Crystal & Space group & System & Method & Remark & Result \\
\hline
Mn$_3$Fe$_4$ & C2/m & - & HSE06 & - & net spin moment 3.1 Bohr magnetons per atom \\
CrFe8Ga3 & P-1 & middle pair & r2SCAN & doubtful: it includes the strain energy of another functional's geometry & pair binding energy (negative = bound) -0.088 eV \\